Relaxed structures from a DFT study of a free-standing (001) film of 6 cation layers cut from monoclinic (P21/c) HfO2; 2×1 cell, bare, doped with 1 N for O and 1 F for O per 53 Å² cell

They can include metastable forms, forms that only their symmetry keeps from distorting, and reference structures, such as a clean host or a free molecule. Many lattices were held, and may come from another functional. Learned potentials proposed many of the starting structures, and made any amorphous part.

A film (1 F, 24 Hf, 1 N and 46 O atoms), relaxed in r2SCAN+rVV10:
72
Lattice="10.1736 0 0 0 5.1829 0 0 0 29.3" pbc="T T F"
O 4.047 1.516 7.008
O 9.133 1.516 7.011
O 1.266 4.172 7.343
O 6.355 4.171 7.342
Hf 2.822 0.242 7.916
Hf 7.909 0.241 7.919
Hf 0.093 2.774 8.158
Hf 5.18 2.773 8.155
O 1.588 1.547 8.669
O 6.674 1.546 8.671
O 3.604 3.879 9.061
O 8.69 3.878 9.066
O 3.959 1.216 9.575
O 9.045 1.215 9.579
O 0.83 3.528 10.077
O 5.918 3.529 10.074
Hf 2.488 2.373 10.477
Hf 7.575 2.374 10.479
Hf 4.736 4.959 10.857
Hf 9.82 4.957 10.861
O 1.278 0.949 11.25
O 6.367 0.95 11.252
O 3.161 3.875 11.796
O 8.246 3.874 11.803
O 3.613 1.345 12.142
O 8.701 1.346 12.149
O 0.4 4.26 12.737
O 5.49 4.26 12.73
Hf 2.074 0.231 13.087
Hf 7.161 0.23 13.091
Hf 4.291 2.817 13.492
Hf 9.377 2.814 13.502
O 5.957 1.671 13.85
O 0.871 1.671 13.852
O 2.734 3.922 14.442
O 7.82 3.92 14.453
O 3.201 1.271 14.753
O 8.283 1.264 14.762
O 5.068 3.529 15.342
O 10.15 3.525 15.362
Hf 1.644 2.377 15.71
Hf 6.729 2.381 15.708
Hf 3.861 4.964 16.109
Hf 8.94 4.954 16.126
O 5.537 0.94 16.48
O 0.415 0.952 16.481
O 2.326 3.858 17.038
O 7.408 3.839 17.067
O 2.761 1.326 17.405
O 7.871 1.31 17.42
O 4.683 4.218 17.921
O 9.73 4.224 17.988
Hf 6.292 0.211 18.335
Hf 1.188 0.251 18.348
Hf 3.45 2.842 18.715
Hf 8.56 2.767 18.759
O 5.064 1.59 19.139
O 0.021 1.628 19.245
O 7.038 3.899 19.631
N 1.974 4.033 19.662
O 7.398 1.238 20.131
O 2.417 1.42 20.214
O 4.399 3.647 20.518
O 9.359 3.565 20.661
Hf 1.029 2.792 20.895
Hf 5.824 2.355 21.019
Hf 8.008 4.81 21.307
Hf 3.212 5.015 21.264
O 4.773 0.973 21.928
F 9.395 0.834 22.12
O 6.858 3.574 22.257
O 1.984 3.856 22.292

A film (1 F, 24 Hf, 1 N and 46 O atoms), relaxed in r2SCAN+rVV10:
72
Lattice="10.1736 0 0 0 5.1829 0 0 0 29.2" pbc="T T F"
O 4.045 1.504 7.001
O 9.132 1.504 6.999
O 1.262 4.16 7.342
O 6.348 4.159 7.337
Hf 2.821 0.229 7.911
Hf 7.907 0.228 7.907
Hf 0.089 2.757 8.151
Hf 5.176 2.76 8.151
O 1.59 1.537 8.659
O 6.675 1.535 8.659
O 3.599 3.864 9.06
O 8.686 3.864 9.055
O 3.959 1.201 9.567
O 9.046 1.2 9.563
O 0.821 3.503 10.078
O 5.913 3.512 10.071
Hf 2.489 2.36 10.47
Hf 7.576 2.362 10.465
Hf 4.731 4.944 10.854
Hf 9.82 4.947 10.852
O 1.288 0.923 11.233
O 6.365 0.936 11.239
O 3.155 3.862 11.797
O 8.243 3.862 11.791
O 3.614 1.335 12.136
O 8.701 1.335 12.123
O 5.483 4.249 12.729
O 0.389 4.265 12.738
Hf 2.076 0.217 13.081
Hf 7.159 0.219 13.073
Hf 4.284 2.804 13.494
Hf 9.375 2.799 13.483
O 0.887 1.68 13.818
O 5.949 1.656 13.843
O 2.728 3.91 14.448
O 7.812 3.907 14.439
O 3.203 1.253 14.749
O 8.285 1.251 14.718
O 5.059 3.517 15.354
O 10.133 3.485 15.351
Hf 1.645 2.37 15.686
Hf 6.73 2.366 15.69
Hf 8.928 4.939 16.093
Hf 3.87 4.957 16.127
O 0.451 0.897 16.42
O 5.517 0.95 16.492
O 2.31 3.84 17.056
O 7.389 3.837 17.057
O 7.871 1.308 17.329
O 2.759 1.318 17.392
O 9.719 4.245 17.936
O 4.639 4.243 17.982
Hf 1.171 0.212 18.281
Hf 6.313 0.26 18.365
Hf 3.447 2.8 18.715
Hf 8.501 2.758 18.706
O 5.035 1.629 19.147
O 0.051 1.677 19.082
O 6.97 3.889 19.604
O 1.957 3.979 19.629
N 7.446 1.282 20.07
O 2.328 1.321 20.173
O 9.42 3.656 20.484
O 4.311 3.622 20.588
Hf 6.025 2.556 20.903
Hf 0.719 2.41 21.001
Hf 2.984 4.867 21.23
Hf 8.262 5.022 21.273
F 4.613 1.029 21.844
O 9.818 1.015 21.897
O 1.811 3.662 22.201
O 6.978 3.772 22.188

A film (1 F, 24 Hf, 1 N and 46 O atoms), relaxed in r2SCAN+rVV10:
72
Lattice="10.1736 0 0 0 5.1829 0 0 0 29.2" pbc="T T F"
O 4.034 1.508 7
O 9.121 1.508 7.003
O 1.251 4.164 7.342
O 6.34 4.162 7.337
Hf 2.81 0.234 7.909
Hf 7.896 0.232 7.91
Hf 5.166 2.763 8.149
Hf 0.078 2.763 8.153
O 1.577 1.54 8.661
O 6.663 1.538 8.661
O 3.589 3.869 9.058
O 8.675 3.868 9.06
O 3.948 1.206 9.565
O 9.033 1.203 9.569
O 0.811 3.51 10.079
O 5.903 3.517 10.069
Hf 2.476 2.363 10.47
Hf 7.563 2.365 10.469
Hf 4.722 4.949 10.851
Hf 9.807 4.948 10.856
O 1.271 0.931 11.238
O 6.355 0.939 11.241
O 3.145 3.866 11.793
O 8.231 3.864 11.797
O 3.602 1.337 12.131
O 8.689 1.338 12.133
O 0.378 4.262 12.742
O 5.474 4.251 12.723
Hf 2.063 0.22 13.079
Hf 7.148 0.221 13.079
Hf 4.275 2.808 13.487
Hf 9.362 2.801 13.493
O 0.868 1.676 13.83
O 5.94 1.66 13.84
O 2.715 3.912 14.443
O 7.802 3.909 14.447
O 8.271 1.249 14.735
O 3.192 1.261 14.738
O 5.053 3.528 15.334
O 10.119 3.486 15.37
Hf 1.633 2.37 15.69
Hf 6.718 2.373 15.692
Hf 8.915 4.937 16.116
Hf 3.86 4.964 16.109
O 0.429 0.902 16.437
O 5.509 0.959 16.487
O 2.303 3.854 17.047
O 7.375 3.831 17.072
O 7.861 1.31 17.35
O 2.741 1.321 17.375
O 4.657 4.225 17.93
O 9.688 4.265 17.986
Hf 1.151 0.23 18.298
Hf 6.307 0.251 18.359
Hf 8.484 2.731 18.747
Hf 3.443 2.824 18.676
O 4.985 1.584 19.129
O 0.06 1.718 19.107
O 7.005 3.92 19.637
O 1.916 3.952 19.613
O 2.336 1.322 20.146
N 7.403 1.293 20.094
O 4.318 3.648 20.477
O 9.415 3.665 20.592
Hf 0.884 2.617 20.931
Hf 5.823 2.37 20.99
Hf 8.007 4.875 21.212
Hf 3.19 5.012 21.263
F 9.851 1.084 21.817
O 4.66 1.02 21.919
O 6.818 3.687 22.2
O 1.907 3.787 22.194

A film (1 F, 24 Hf, 1 N and 46 O atoms), relaxed in r2SCAN+rVV10:
72
Lattice="10.1736 0 0 0 5.1829 0 0 0 29.3" pbc="T T F"
O 4.042 1.51 7.011
O 9.129 1.511 7.015
O 1.26 4.166 7.347
O 6.35 4.165 7.346
Hf 2.817 0.237 7.919
Hf 7.904 0.235 7.922
Hf 0.087 2.768 8.161
Hf 5.176 2.767 8.158
O 1.583 1.541 8.673
O 6.67 1.54 8.674
O 3.599 3.873 9.063
O 8.684 3.872 9.069
O 3.954 1.209 9.577
O 9.04 1.209 9.583
O 0.825 3.523 10.081
O 5.913 3.522 10.077
Hf 2.483 2.368 10.479
Hf 7.57 2.369 10.483
Hf 4.728 4.951 10.86
Hf 9.817 4.953 10.866
O 1.274 0.945 11.255
O 6.36 0.944 11.254
O 3.156 3.868 11.798
O 8.241 3.871 11.806
O 3.609 1.339 12.144
O 8.693 1.343 12.153
O 0.394 4.257 12.743
O 5.485 4.25 12.733
Hf 2.067 0.231 13.096
Hf 7.156 0.221 13.088
Hf 4.282 2.807 13.494
Hf 9.378 2.811 13.508
O 0.856 1.662 13.858
O 5.956 1.663 13.853
O 2.731 3.908 14.436
O 7.814 3.922 14.46
O 3.195 1.257 14.755
O 8.283 1.265 14.767
O 5.067 3.517 15.349
O 10.136 3.526 15.375
Hf 1.659 2.386 15.731
Hf 6.718 2.38 15.695
Hf 3.839 4.936 16.119
Hf 8.95 4.973 16.119
O 5.535 0.943 16.488
O 0.423 0.96 16.525
N 2.312 3.84 17.11
O 7.401 3.856 17.075
O 2.818 1.295 17.413
O 7.865 1.335 17.431
O 4.698 4.222 17.973
O 9.705 4.259 18.007
Hf 1.317 0.062 18.233
Hf 6.253 0.265 18.334
Hf 3.42 2.829 18.704
Hf 8.437 2.87 18.711
F 10.165 1.667 19.083
O 5.109 1.686 19.162
O 7.049 4.012 19.642
O 1.929 3.908 19.726
O 2.263 1.277 20.125
O 7.435 1.345 20.173
O 9.417 3.572 20.537
O 4.338 3.687 20.559
Hf 5.82 2.439 21.06
Hf 0.825 2.481 21.105
Hf 8.222 4.949 21.273
Hf 3.097 4.97 21.318
O 9.824 0.993 21.796
O 4.611 1.066 21.884
O 6.973 3.713 22.197
O 1.905 3.672 22.289

A film (1 F, 24 Hf, 1 N and 46 O atoms), relaxed in r2SCAN+rVV10:
72
Lattice="10.1736 0 0 0 5.1829 0 0 0 29.2" pbc="T T F"
O 4.056 1.512 6.981
O 9.141 1.515 6.979
O 1.275 4.169 7.316
O 6.365 4.165 7.31
Hf 2.831 0.239 7.89
Hf 7.918 0.238 7.887
Hf 0.102 2.77 8.129
Hf 5.191 2.77 8.127
O 1.597 1.545 8.642
O 6.683 1.54 8.642
O 3.613 3.874 9.036
O 8.699 3.875 9.036
O 3.967 1.211 9.549
O 9.055 1.211 9.543
O 5.931 3.53 10.041
O 0.839 3.526 10.05
Hf 7.586 2.371 10.448
Hf 2.499 2.372 10.451
Hf 4.743 4.953 10.831
Hf 9.831 4.959 10.832
O 1.29 0.947 11.223
O 6.368 0.954 11.227
O 3.167 3.873 11.774
O 8.255 3.876 11.775
O 3.625 1.342 12.116
O 8.709 1.352 12.103
O 5.505 4.238 12.697
O 0.408 4.263 12.711
Hf 2.086 0.222 13.055
Hf 7.172 0.225 13.053
Hf 4.314 2.801 13.478
Hf 9.375 2.823 13.476
O 5.955 1.633 13.847
O 0.872 1.669 13.818
O 2.739 3.906 14.425
O 7.817 3.923 14.44
O 3.192 1.254 14.718
O 8.31 1.263 14.679
O 5.079 3.523 15.328
O 10.142 3.508 15.346
Hf 1.624 2.371 15.651
Hf 6.775 2.351 15.702
Hf 3.884 4.952 16.061
Hf 8.909 5.015 16.109
O 0.477 0.902 16.462
O 5.461 0.979 16.46
O 2.304 3.859 17.041
O 7.368 3.884 17.05
O 2.778 1.322 17.382
N 7.87 1.334 17.355
O 4.642 4.227 17.918
O 9.76 4.207 17.947
Hf 1.282 0.095 18.237
Hf 6.316 0.269 18.275
Hf 8.418 2.842 18.639
Hf 3.497 2.791 18.686
F 0.015 1.636 19.036
O 5.099 1.643 19.162
O 1.959 3.867 19.618
O 7.035 3.991 19.617
O 2.249 1.232 20.079
O 7.433 1.327 20.17
O 4.345 3.644 20.53
O 9.438 3.56 20.494
Hf 5.843 2.413 21.047
Hf 0.82 2.458 21.06
Hf 8.223 4.915 21.232
Hf 3.117 4.953 21.268
O 9.831 0.976 21.751
O 4.608 1.04 21.865
O 1.908 3.665 22.221
O 6.985 3.687 22.18

A film (1 F, 24 Hf, 1 N and 46 O atoms), relaxed in r2SCAN+rVV10:
72
Lattice="10.1736 0 0 0 5.1829 0 0 0 29.2" pbc="T T F"
O 4.057 1.525 6.98
O 9.14 1.526 6.982
O 1.274 4.182 7.317
O 6.364 4.179 7.311
Hf 2.831 0.252 7.889
Hf 7.916 0.25 7.889
Hf 0.1 2.783 8.129
Hf 5.189 2.783 8.126
O 1.598 1.559 8.639
O 6.68 1.553 8.645
O 3.613 3.887 9.033
O 8.698 3.888 9.035
O 3.967 1.224 9.548
O 9.053 1.225 9.549
O 5.929 3.544 10.042
O 0.836 3.534 10.052
Hf 2.498 2.384 10.449
Hf 7.582 2.384 10.45
Hf 4.741 4.966 10.831
Hf 9.832 4.969 10.832
O 1.293 0.955 11.217
O 6.367 0.967 11.232
O 3.171 3.885 11.768
O 8.255 3.886 11.771
O 3.624 1.356 12.119
O 8.706 1.357 12.115
O 0.404 4.282 12.713
O 5.505 4.255 12.7
Hf 7.17 0.234 13.057
Hf 2.081 0.251 13.066
Hf 4.295 2.825 13.471
Hf 9.393 2.824 13.467
O 0.881 1.692 13.81
O 5.957 1.661 13.844
O 2.748 3.931 14.406
O 7.828 3.933 14.425
O 3.211 1.277 14.737
O 8.295 1.28 14.722
O 5.081 3.541 15.33
O 10.15 3.532 15.333
Hf 1.68 2.42 15.7
Hf 6.725 2.386 15.666
Hf 3.836 4.958 16.107
Hf 8.99 4.992 16.064
O 0.45 0.973 16.457
O 5.547 0.963 16.507
O 7.413 3.887 17.037
N 2.311 3.877 17.08
O 2.826 1.319 17.404
O 7.895 1.349 17.37
O 4.73 4.213 17.959
O 9.707 4.294 17.957
Hf 6.393 0.129 18.242
Hf 1.25 0.2 18.277
Hf 3.333 2.901 18.636
Hf 8.603 2.801 18.699
F 5.097 1.644 19.048
O 0.062 1.687 19.124
O 7.067 3.892 19.624
O 1.943 3.986 19.683
O 2.372 1.312 20.143
O 7.355 1.258 20.069
O 4.365 3.608 20.486
O 9.437 3.631 20.552
Hf 0.789 2.418 21.034
Hf 5.91 2.482 21.052
Hf 3.148 4.932 21.266
Hf 8.214 4.959 21.263
O 4.752 1.01 21.767
O 9.726 1.03 21.837
O 1.932 3.668 22.205
O 6.995 3.683 22.22

A film (1 F, 24 Hf, 1 N and 46 O atoms), relaxed in r2SCAN+rVV10:
72
Lattice="10.1736 0 0 0 5.1829 0 0 0 29.2" pbc="T T F"
O 4.039 1.519 6.99
O 9.129 1.516 7.001
O 1.261 4.172 7.324
O 6.355 4.171 7.319
Hf 2.814 0.246 7.899
Hf 7.903 0.242 7.906
Hf 0.089 2.777 8.143
Hf 5.175 2.779 8.133
O 1.578 1.545 8.662
O 6.665 1.547 8.656
O 3.605 3.887 9.036
O 8.685 3.876 9.05
O 3.951 1.224 9.559
O 9.035 1.213 9.57
O 5.921 3.544 10.046
O 0.831 3.54 10.058
Hf 2.48 2.372 10.469
Hf 7.57 2.384 10.458
Hf 4.73 4.966 10.833
Hf 9.824 4.961 10.853
O 6.361 0.964 11.24
O 1.255 0.971 11.255
O 3.16 3.891 11.762
O 8.243 3.876 11.789
O 8.695 1.349 12.141
O 3.606 1.359 12.129
O 0.395 4.242 12.731
O 5.5 4.254 12.699
Hf 2.092 0.221 13.096
Hf 7.149 0.224 13.058
Hf 4.27 2.843 13.481
Hf 9.385 2.797 13.484
O 0.841 1.625 13.907
O 5.958 1.654 13.85
O 7.817 3.9 14.444
N 2.733 3.936 14.473
O 3.243 1.298 14.747
O 8.29 1.235 14.759
O 5.117 3.555 15.349
O 10.115 3.5 15.395
Hf 1.748 2.531 15.591
Hf 6.701 2.346 15.673
Hf 8.844 4.9 16.085
Hf 3.834 4.957 16.067
F 0.407 0.918 16.44
O 5.524 0.93 16.486
O 7.393 3.816 17.058
O 2.288 3.902 17.118
O 2.686 1.348 17.377
O 7.873 1.291 17.401
O 4.643 4.218 17.949
O 9.727 4.291 17.946
Hf 6.267 0.223 18.332
Hf 1.239 0.184 18.399
Hf 3.44 2.806 18.71
Hf 8.541 2.811 18.704
O 5.074 1.635 19.134
O 0.049 1.682 19.066
O 7.058 3.957 19.614
O 1.962 3.935 19.664
O 2.318 1.254 20.145
O 7.407 1.297 20.128
O 4.336 3.623 20.538
O 9.425 3.614 20.523
Hf 0.752 2.394 21.034
Hf 5.833 2.392 21.04
Hf 3.115 4.916 21.318
Hf 8.181 4.921 21.263
O 9.75 0.986 21.822
O 4.664 0.996 21.873
O 1.885 3.627 22.21
O 6.962 3.652 22.185

A film (1 F, 24 Hf, 1 N and 46 O atoms), relaxed in r2SCAN+rVV10:
72
Lattice="10.1736 0 0 0 5.1829 0 0 0 29.2" pbc="T T F"
O 4.036 1.495 6.999
O 9.108 1.498 7.007
O 6.336 4.15 7.34
O 1.244 4.154 7.337
Hf 2.807 0.22 7.903
Hf 7.887 0.222 7.918
Hf 0.07 2.755 8.149
Hf 5.162 2.751 8.152
O 1.573 1.531 8.649
O 6.653 1.524 8.679
O 3.589 3.858 9.044
O 8.668 3.857 9.059
O 3.942 1.192 9.566
O 9.027 1.195 9.576
O 0.802 3.498 10.074
O 5.902 3.514 10.079
Hf 2.458 2.34 10.461
Hf 7.564 2.363 10.478
Hf 4.721 4.944 10.852
Hf 9.814 4.946 10.86
O 1.271 0.915 11.233
O 6.344 0.945 11.263
O 3.154 3.845 11.77
O 8.231 3.865 11.799
O 3.594 1.323 12.129
O 8.682 1.334 12.145
O 0.387 4.253 12.741
O 5.464 4.266 12.76
Hf 2.087 0.186 13.124
Hf 7.131 0.222 13.089
Hf 4.222 2.796 13.439
Hf 9.385 2.799 13.479
O 0.88 1.662 13.84
O 5.967 1.706 13.886
O 7.812 3.898 14.449
N 2.816 3.937 14.512
O 8.314 1.233 14.756
O 3.245 1.321 14.753
O 10.12 3.474 15.367
F 5.193 3.593 15.38
Hf 6.841 2.307 15.711
Hf 1.684 2.446 15.662
Hf 8.986 4.94 16.122
Hf 3.752 5.026 16.125
O 5.528 0.942 16.439
O 0.476 0.903 16.456
O 7.415 3.818 17.055
O 2.282 3.858 17.128
O 2.786 1.323 17.388
O 7.863 1.297 17.397
O 4.669 4.19 17.88
O 9.722 4.26 17.983
Hf 1.181 0.248 18.342
Hf 6.257 0.222 18.314
Hf 3.43 2.83 18.731
Hf 8.515 2.82 18.736
O 5.081 1.641 19.122
O 0.011 1.689 19.125
O 1.966 3.997 19.648
O 7.047 3.994 19.62
O 2.324 1.332 20.136
O 7.412 1.335 20.134
O 9.413 3.65 20.545
O 4.35 3.672 20.505
Hf 0.748 2.435 21.049
Hf 5.831 2.429 21.036
Hf 3.104 4.961 21.282
Hf 8.184 4.965 21.281
O 4.656 1.04 21.858
O 9.748 1.029 21.853
O 1.893 3.681 22.201
O 6.955 3.69 22.186

A film (1 F, 24 Hf, 1 N and 46 O atoms), relaxed in r2SCAN+rVV10:
72
Lattice="10.1736 0 0 0 5.1829 0 0 0 29.2" pbc="T T F"
O 4.044 1.501 6.998
O 9.142 1.499 7.008
O 1.27 4.152 7.337
O 6.364 4.154 7.322
Hf 2.823 0.227 7.91
Hf 7.913 0.223 7.909
Hf 5.184 2.761 8.138
Hf 0.098 2.758 8.156
O 1.583 1.521 8.682
O 6.676 1.529 8.658
O 3.616 3.868 9.044
O 8.692 3.857 9.055
O 3.959 1.205 9.564
O 9.047 1.195 9.574
O 5.934 3.527 10.048
O 0.837 3.526 10.077
Hf 2.485 2.34 10.482
Hf 7.582 2.369 10.458
Hf 4.75 4.95 10.839
Hf 9.837 4.958 10.867
O 6.368 0.952 11.236
O 1.258 0.962 11.287
O 3.153 3.881 11.768
O 8.243 3.875 11.797
O 3.621 1.335 12.132
O 8.695 1.355 12.143
O 5.482 4.249 12.709
O 0.391 4.242 12.757
Hf 2.171 0.094 13.085
Hf 7.128 0.241 13.081
Hf 4.271 2.808 13.528
Hf 9.273 2.858 13.484
F 0.82 1.613 13.808
O 5.961 1.649 13.872
O 7.809 3.937 14.432
N 2.725 3.87 14.477
O 3.145 1.25 14.726
O 8.315 1.271 14.737
O 10.119 3.434 15.34
O 5.124 3.532 15.358
Hf 6.738 2.355 15.724
Hf 1.717 2.459 15.751
Hf 3.839 4.934 16.079
Hf 8.986 4.959 16.114
O 0.506 0.882 16.398
O 5.534 0.924 16.46
O 7.438 3.833 17.056
O 2.323 3.85 17.122
O 2.798 1.336 17.402
O 7.881 1.302 17.395
O 4.667 4.225 17.942
O 9.76 4.257 17.949
Hf 1.221 0.246 18.333
Hf 6.285 0.224 18.326
Hf 8.542 2.821 18.718
Hf 3.468 2.819 18.753
O 0.051 1.692 19.095
O 5.125 1.659 19.135
O 1.995 4.003 19.645
O 7.076 3.986 19.622
O 2.356 1.333 20.147
O 7.448 1.329 20.135
O 4.369 3.653 20.546
O 9.449 3.652 20.521
Hf 0.778 2.438 21.039
Hf 5.869 2.424 21.049
Hf 3.13 4.961 21.294
Hf 8.221 4.96 21.276
O 9.783 1.028 21.841
O 4.692 1.029 21.864
O 1.906 3.684 22.202
O 7.002 3.685 22.191
